Computed values

* Hf2S3Te in P3m1, neutral O interstitial, 24-atom cell, from the pure elements: PBE+D3(BJ) formation energy E_f -1.44 eV
* Cd2Zn3S4Se in Cm, neutral Zn-on-Cd antisite (site 2 of 2), 30-atom cell, from the pure elements: vdW-DF (remark: doubtful: it includes the strain energy of another functional's geometry) formation energy E_f -0.71 eV
* monoclinic GeSi₅ in #8, Oᵢ×, 36-atom cell, Ge-rich: r2SCAN+rVV10 (remark: doubtful: it includes the strain energy of another functional's geometry) formation energy E_f -3.38 eV
* hexagonal TiAs in #194, V_As× (site 2 of 2), 32-atom cell, As-rich: DFT-PBEsol formation energy E_f 3.64 eV
* WMoSSe3 in P3m1, neutral Se vacancy (site 1 of 3), 24-atom cell, from the pure elements: DFT (LDA) (remark: doubtful: it includes the strain energy of another functional's geometry) formation energy E_f 3.10 eV
* orthorhombic PdPtSi₂ in #31, V_Si× (site 1 of 2), 32-atom cell, from the pure elements: rev-vdW-DF2 (remark: doubtful: it includes the strain energy of another functional's geometry) formation energy E_f 1.09 eV
* GeSSe in P3m1, neutral Se-on-S antisite (site 1 of 2), 24-atom cell, from the pure elements: LAK (remark: doubtful: it includes the strain energy of another functional's geometry) formation energy E_f 0.37 eV
* theta-TaN in #187, Oᵢ×, 36-atom cell, N-rich: DFT-PBE formation energy E_f 0.41 eV
* Cu2HgSnS4 in I-42m, neutral S-on-Sn antisite, 32-atom cell, from the pure elements: DFT-PBE formation energy E_f 2.92 eV
* monoclinic In₂Sc₅N₇ in #12, V_N× (next to 1 In and 5 Sc), 42-atom cell, from the pure elements: SevenNet-0 (machine-learned potential) formation energy E_f 3.44 eV
* Ga6P5As in Cm, neutral Ga vacancy (site 3 of 6), 36-atom cell, from the pure elements: PBE+D3(BJ) (remark: doubtful: it includes the strain energy of another functional's geometry) formation energy E_f 3.01 eV
* monoclinic Sb₆SeTe₈ in #8, Se_Te× (site 4 of 5), 30-atom cell, from the pure elements: PET-MAD-S 1.6 (machine-learned potential) (remark: doubtful: it includes the strain energy of another functional's geometry) formation energy E_f -0.15 eV
* GaAlO3 in R-3, neutral Ga vacancy, 40-atom cell, from the pure elements: SevenNet-l3i5+D3(BJ) (machine-learned potential) formation energy E_f 8.94 eV
* orthorhombic SnCu₂Ag in #63, Ag_Cu×, 32-atom cell, from the pure elements: PET-MAD-S 1.6 (machine-learned potential) formation energy E_f 0.15 eV
* orthorhombic MoWNb₂S₈ in #25, Mo_S× (site 4 of 4), 24-atom cell, from the pure elements: SevenNet-0 (machine-learned potential) (remark: doubtful: it includes the strain energy of another functional's geometry) formation energy E_f 2.66 eV
* trigonal ZrTi₂S₆ in #164, V_S× (site 1 of 3), 36-atom cell, from the pure elements: PBE+D3(BJ) formation energy E_f 3.44 eV
* SrAgNiAs2 in I-4m2, neutral As-on-Ag antisite, under +2% of biaxial strain in the (001) plane, 25-atom cell, from the pure elements: DFT-PBEsol formation energy E_f 0.72 eV
* ordered Sn₀.₅Ge₀.₅C, V_Ge× in a sheet, 32-atom cell, from the pure elements: DFT-PBEsol (remark: doubtful) formation energy E_f 7.49 eV
* monoclinic InSb₃S₆ in #8, S_Sb× (site 2 of 3), 30-atom cell, from the pure elements: DFT (LDA) (remark: doubtful: it includes the strain energy of another functional's geometry) formation energy E_f 1.46 eV
* rhombohedral Ta₂AgLiO₆ in #146, V_O× (4-fold site), 40-atom cell, from the pure elements: MACE-MPA-0+D3(BJ) (machine-learned potential) formation energy E_f 5.13 eV
* tetragonal Hf₂GeSiTe₂ in #115, Oᵢ×, 24-atom cell, from the pure elements: MACE-MPA-0 (machine-learned potential) formation energy E_f -2.58 eV
* calcite-type GaBO₃, Hᵢ×, 40-atom cell, from the pure elements: DFT-r2SCAN formation energy E_f 3.75 eV
* tetragonal Ni₈CO in #123, V_O×, 40-atom cell, from the pure elements: DFT-PBEsol formation energy E_f 0.59 eV
* orthorhombic AlRe₂B₂ in #65, V_B×, 25-atom cell, from the pure elements: DFT-r2SCAN formation energy E_f -1.04 eV
* monoclinic TiZr₂HfSi₄ in #6, V_Hf×, 32-atom cell, from the pure elements: DFT-PBE (remark: doubtful: it includes the strain energy of another functional's geometry) formation energy E_f 3.65 eV
* trigonal In₃P₂As in #156, V_P× (site 2 of 2), 24-atom cell, from the pure elements: SevenNet-l3i5 (machine-learned potential) formation energy E_f 2.16 eV
* trigonal InSc₂N₃ in #164, V_N× (site 2 of 4), 36-atom cell, from the pure elements: optB88-vdW (remark: doubtful: it includes the strain energy of another functional's geometry) formation energy E_f 1.64 eV
* monoclinic Al₃NPSb in #8, Pᵢ×, 36-atom cell, from the pure elements: DFT-PBEsol formation energy E_f 1.58 eV
* rhombohedral AlSc₂YN₄ in #160, V_N× (next to 3 Sc and 3 Y), 32-atom cell, from the pure elements: DFT-PBEsol formation energy E_f 3.85 eV
* rhombohedral Ti₂MnMgO₆ in #146, Ti_Mn×, 40-atom cell, from the pure elements: DFT-PBE formation energy E_f -1.89 eV
* hexagonal Sn₃Pt₂ in #194, V_Sn× (10-fold site), 30-atom cell, Pt-rich: MACE-MPA-0 (machine-learned potential) formation energy E_f 0.38 eV
* trigonal Zn₆Te₅Se in #157, V_Zn× (site 3 of 3), 36-atom cell, from the pure elements: PET-OMAD-S (machine-learned potential) formation energy E_f 2.13 eV